Computed values

## B2Ti (space group P6/mmm, hexagonal), one F atom captured by the B monovacancy, F coordinated by 3 Ti and 4 B
r²SCAN+rVV10 on rescaled r²SCAN geometries results
remark: not checked against measurements
binding energy of interstitial F to the vacancy (positive if they attract, without zero-point energy): 3.53 eV
binding energy of interstitial F to the vacancy (positive if they attract, with zero-point energy from r2SCAN): 3.54 eV

## MoSi2 (space group I4/mmm), F trapped at a vacancy of Si, F next to 1 Mo and 4 Si
RPBE on rescaled r²SCAN geometries results
remark: not checked against measurements
binding energy of interstitial F to the vacancy (positive if they attract, without zero-point energy): 4.05 eV
binding energy of interstitial F to the vacancy (positive if they attract, with zero-point energy from r2SCAN): 4.07 eV